{"formula": "wurtzite InAs(10-10)", "sg": "P63mc", "case": "7.5 Å film", "measured": "InAs (F-43m): surface energy = 0.43 J/m² (single crystal, (110) face, indentation)", "xc": "DFT (LDA)", "remark": "doubtful: it includes the strain energy of another functional's geometry", "E_surf [J/m2]": 0.53}
{"formula": "Si2CGe(11-20)", "sg": "P3m1", "case": "5.2 Å film", "xc": "PET-OMAD-S (machine-learned potential)", "E_surf [J/m2]": 0.82}
{"formula": "cubic BSb(110)", "case": "7.5 Å film", "xc": "DFT (PBE)", "E_surf [J/m2]": 1.19}
{"formula": "La2SO6", "sg": "C2/c", "case": "(001) surface, 16.1 Å film", "xc": "DFT (PBE)", "E_surf [J/m2]": 0.68}
{"formula": "CuPt-ordered InAlP2(11-20)", "sg": "R3m", "case": "4.0 Å film", "xc": "DFT (PBE)", "remark": "doubtful: it includes the strain energy of another functional's geometry", "E_surf [J/m2]": 0.55}
{"formula": "zinc-blende CdS(110)", "sg": "F-43m", "case": "10.3 Å film", "xc": "PET-OMat-S (machine-learned potential)", "E_surf [J/m2]": 0.36}
{"formula": "alpha-cristobalite SiO2(101)", "case": "8.0 Å film", "measured": "SiO2 (amorphous): mean surface energy = 0.259 J/m² (296 K, surface enthalpy, dried precipitated silica gel, heat of solution calorimetry)", "xc": "DFT (LDA)", "E_surf [J/m2]": 1.03}
{"formula": "VCo2NiSi2(010)", "sg": "P21/m", "case": "7.1 Å film", "xc": "DFT (PBEsol)", "E_surf [J/m2]": 2.73}
{"formula": "PrCuAl3(100)", "sg": "I4mm", "case": "4.2 Å film", "xc": "PET-OMat-S (machine-learned potential)", "E_surf [J/m2]": 1.25}
{"formula": "Li4MgHg2Ge(11-20)", "sg": "R3m", "case": "6.8 Å film", "xc": "vdW-DF", "remark": "doubtful: it includes the strain energy of another functional's geometry", "E_surf [J/m2]": 0.77}
{"formula": "BiSb3SeTe5(010)", "sg": "Cm", "case": "4.3 Å film", "xc": "r²SCAN+D3(BJ)", "remark": "doubtful: it includes the strain energy of another functional's geometry", "E_surf [J/m2]": 0.27}
{"formula": "PdSeS(010)", "sg": "P21/c", "case": "5.8 Å film", "xc": "LAK", "remark": "doubtful: it includes the strain energy of another functional's geometry", "E_surf [J/m2]": 0.41}
{"formula": "AgInS2(010)", "sg": "Pna21", "case": "16.3 Å film", "xc": "SCAN", "remark": "doubtful: it includes the strain energy of another functional's geometry", "E_surf [J/m2]": 0.42}
{"formula": "TiW2(001)", "sg": "C2/m", "case": "9.0 Å film", "xc": "PET-OMat-S (machine-learned potential)", "E_surf [J/m2]": 2.64}
{"formula": "Ga5P2As2Sb(100)", "sg": "Imm2", "case": "8.0 Å film", "xc": "PET-MAD-S 1.6 (machine-learned potential)", "E_surf [J/m2]": 0.68}
{"formula": "BeZnO2(110)", "sg": "I-42d", "case": "4.6 Å film", "xc": "DFT (PBE)", "E_surf [J/m2]": 1.05}